First-principles data

When MgRuZn (Imma) is calculated with rSCAN, the DOS near EF (about ±0.2 eV) is 0.451 states/eV per atom.
We ran PET-MAD-S 1.6 (machine-learned potential) on BaPdAlGa (R3m) and found that its lowest ω_opt(Γ) (< 0 if imaginary) is 67.96 cm⁻¹.
When CuNa₂As (Cmcm) (ε_[001] = +2%, uniaxial) is calculated with r²SCAN, the energy relative to the unstrained structure is 1.241 meV per atom and the uniaxial stress (tension positive) is 0.935 GPa.
We ran OFR2 on VAuO₃ (R-3) and found that its effective mass of electrons is 1.98 m₀.